DFT results

orthorhombic AgNbO₂S (Ima2) by PBEsol => mass density 5.877 g/cm^3, ⟨d_NN⟩ 2.070 angstrom, unit-cell edge length a 7.261 angstrom, b-axis lattice constant 7.231 angstrom, c lattice constant 5.701 angstrom, mean distance d_avg of the 2 nearest atoms from the Ag site 2.377 angstrom